[HSE06] PdCrO4 [I41md, no. 109] (remark: doubtful): theoretical band gap = 0.7 eV